{"formula": "Ba2SrNSb", "sg": "P4/mmm", "xc": "PBEsol", "calculated band gap [eV]": 0.00}
{"formula": "SnBa3S4", "sg": "No. 25", "xc": "AM05", "calculated band gap [eV]": 1.03}
{"formula": "TlLi2AsI6", "sg": "No. 148", "case": "+2% uniaxial strain along [0001]", "xc": "r2SCAN+SOC", "atomic volume [Å³ per atom]": 38.4}
{"formula": "Ga", "sg": "No. 63", "case": "at 12 GPa", "xc": "PBEsol", "change in cell volume [%]": -13.25}
{"formula": "ScIn2YO6", "sg": "No. 1", "xc": "M08-HX", "calculated minimum vertical band gap [eV]": 7.109}
{"formula": "Si2GeSn", "sg": "No. 8", "case": "-1.5% uniaxial strain along [010]", "xc": "PBEsol", "atomic volume [Å³ per atom]": 24.6}
{"formula": "anti-CdI2-type W2C", "xc": "SG4", "atomic volume [Å³ per atom]": 12.4}
{"formula": "CdRb2F4", "sg": "No. 139", "xc": "r2SCAN+D3(BJ)-ATM", "remark": "without LO-TO splitting", "maximum zone-center phonon frequency (no LO-TO splitting) [1/cm]": 440}
{"formula": "Rb2SnH6", "sg": "Fm-3m", "xc": "PBEsol", "E_f [eV/atom]": -0.04}
{"formula": "W2S3Te", "sg": "Pm", "xc": "r2SCAN+D3(BJ)", "lowest ω_opt(Γ) (< 0 if imaginary) [1/cm]": 111.7}
{"formula": "LiO", "sg": "No. 189", "case": "+3% uniaxial strain along [1-100], other dimensions held", "xc": "optB88-vdW", "strain energy Es [meV per atom]": 3.696, "uniaxial tensile stress (negative in compression) [GPa]": 4.641}
{"formula": "SrSi2", "sg": "No. 194", "xc": "PET-OMat-S (machine-learned potential)", "arithmetic mean of the Voigt and Reuss shear moduli [GPa]": 28.06, "E_Hill [GPa]": 71.34, "energy difference ΔE with respect to the I41/amd phase [meV per atom]": 32.29, "polycrystalline Poisson's ratio ν (Hill average)": 0.271, "polycrystalline longitudinal sound velocity [km s⁻¹]": 5.139, "S-wave velocity of the polycrystalline material [km s⁻¹]": 2.879}